First-principles data

According to r2SCAN meta-GGA, Cu3Ga4 [C2/m] has a R(450 nm) of 75 %, a R(550 nm) of 72 %, a R(633 nm) of 69 % and a R(650 nm) of 69 %.